Calculated properties

Crystal & Case & Theory & Remark & Result \\
\hline
O2_i molecule in a-In-Ga-Zn-O at an In:Ga:Zn atomic ratio of 1:3:6 & adjacent to a void, where the charge 0 state is a triplet O2 molecule with one O bound to Zn (2.43 Å) and one bound to no metal & HISS & a learned potential made the glass; not checked against measurements, and a related check on crystals missed; one site in one model & (0/2-) charge transition level below the CBM 0.84 eV; (0/-) charge transition level below the CBM 0.92 eV; (-/2-) charge transition level below the CBM 0.76 eV \\
peroxide O-O bond arising from self-trapping of holes (net charge +2) in amorphous In-Ga-Zn-O with [In]:[Ga]:[Zn] = 2:3:1 & on atoms within a few angstroms of one oxygen site at the valence band top, originally bonded to zinc at 1.92 and 1.94 Å and indium at 2.02 Å & r2SCAN & a learned potential made the glass; not checked against measurements, and a related check on crystals missed; one site in one model; the holes would rather be in the valence band & (2+/0) charge transition level below the CBM 1.75 eV; (2+/0) charge transition level above the VBM -0.04 eV \\
a-In-Ga-O (In:Ga = 3:1) containing an H_i defect & simulation cell of 180 atoms, sample ID 4 & HSE06 (relaxed in HSE06) & a learned potential made the glass; not checked against measurements; the RPA puts such levels lower in energy & Ec − E(+1/-1) between the ground-state sites of the two charge states (q = -1: hydride only) -1.06 eV; EC − ε(+1/-1) with each charge state at its lowest-energy site -0.85 eV \\
H_i in a melt-quenched a-InGaZnO4 model, dT/dt = -270 K/ps during the quench & simulation cell of 168 atoms, sample ID 8 & r2SCAN & a learned potential made the glass; not checked against measurements; the RPA puts such levels lower in energy & Ec − E(+1/-1) between the ground-state sites of the two charge states (q = -1: hydride only) -1.00 eV; EC − ε(+1/-1) with each charge state at its lowest-energy site -0.50 eV \\